Simulation summary

gaseous RhH(PF3)4, name: hydridotetrakis(trifluorophosphine)rhodium by ωB97M-V//ωB97X-D3(BJ) (remark: not checked against measurements) => first vertical ionization energy 9.49 eV, IE_ad 8.29 eV, electron affinity (adiabatic) 1.01 eV, anion VDE 2.47 eV
gaseous Ga(OSiH3), name: (siloxo)gallium by PBE0-D3(BJ)//ωB97X-D3(BJ) (remark: not checked against measurements) => first vertical ionization energy 9.95 eV, IE_ad 9.52 eV
gaseous SiMe2(NC4H8), name: dimethyl(pyrrolidino)silicon by CCSD(T)//ωB97X-D3(BJ) (remark: not checked against measurements) => first vertical ionization energy 6.33 eV, IE_ad 5.30 eV, vertical electron affinity (VEA) 0.33 eV, electron affinity (adiabatic) 0.92 eV, anion VDE 1.66 eV
gaseous MoF5(NH2), name: amidopentafluoromolybdenum by ωB97M-V//ωB97X-D3(BJ) (remark: not checked against measurements) => first vertical ionization energy 11.68 eV, IE_ad 10.31 eV, vertical electron affinity (VEA) 2.95 eV, electron affinity (adiabatic) 3.73 eV, anion VDE 4.18 eV
gaseous GeMe2I2, name: diiododimethylgermane by PBE0-D3(BJ)//ωB97X-D3(BJ) (remark: not checked against measurements) => first vertical ionization energy 8.84 eV, adiabatic ionization potential with rearrangement of the cation 8.56 eV, electron affinity (adiabatic) 1.29 eV
gaseous GaF3(NHMe2), name: (dimethylamine)trifluorogallium by ωB97M-V//ωB97X-D3(BJ) (remark: not checked against measurements) => first vertical ionization energy 11.99 eV, ionization energy (adiabatic, cation in loosely held pieces) 9.56 eV, AEA (anion consists of loosely bound fragments) 0.40 eV, vertical electron detachment energy of the weakly bound anionic fragment complex 3.60 eV
gaseous GeHF, name: fluorogermylene by ωB97M-V//ωB97X-D3(BJ) => first vertical ionization energy 9.94 eV
gaseous InI3, name: indium triiodide by PBE0-D3(BJ)//ωB97X-D3(BJ) (remark: not checked against measurements) => first vertical ionization energy 9.24 eV, IE_ad 9.08 eV, electron affinity (adiabatic) 2.46 eV
gaseous CdF2, name: cadmium difluoride by CCSD(T)//ωB97X-D3(BJ) => first vertical ionization energy 13.30 eV
gaseous Ga(OH)2, name: dihydroxogallium by CCSD(T)//ωB97X-D3(BJ) (remark: not checked against measurements) => first vertical ionization energy 8.72 eV, IE_ad 7.77 eV, vertical electron affinity (VEA) 1.65 eV, electron affinity (adiabatic) 2.10 eV, anion VDE 2.55 eV
gaseous ZnMeF, name: fluoro(methyl)zinc by r²SCAN-D4//ωB97X-D3(BJ) (remark: this method's mean absolute error is over its lab check's limit) => first vertical ionization energy 11.23 eV
gaseous GeF4(py), name: tetrafluoro(pyridine)germanium by ωB97M-V//ωB97X-D3(BJ) (remark: not checked against measurements) => first vertical ionization energy 10.82 eV, ionization energy (adiabatic, cation in loosely held pieces) 9.78 eV, vertical electron affinity (VEA) 0.56 eV, electron affinity (adiabatic) 1.32 eV, anion VDE 1.89 eV
gaseous AlMe2(nPr), name: dimethyl(propyl)aluminium by ωB97M-V//ωB97X-D3(BJ) => first vertical ionization energy 9.18 eV, IE_ad 8.24 eV
gaseous CuCl(vtms), name: chloro(vinyltrimethylsilane)copper by PBE0-D3(BJ)//ωB97X-D3(BJ) (remark: not checked against measurements; the double hybrid and the other functionals disagree) => first vertical ionization energy 9.03 eV, adiabatic ionization potential with rearrangement of the cation 8.60 eV
gaseous Ta(NtBu)F, name: (tert-butylimido)fluorotantalum by PBE0-D3(BJ)//ωB97X-D3(BJ) (remark: not checked against measurements) => first vertical ionization energy 7.17 eV, IE_ad 7.00 eV, vertical electron affinity (VEA) 0.98 eV, electron affinity (adiabatic) 1.20 eV, anion VDE 1.68 eV
gaseous WOCl4(AsH3), name: (arsine)tetrachlorooxotungsten by B2GP-PLYP-D3(BJ)//ωB97X-D3(BJ) (remark: not checked against measurements) => first vertical ionization energy 10.22 eV, vertical electron affinity (VEA) 3.05 eV, electron affinity (adiabatic) 3.32 eV, anion VDE 3.49 eV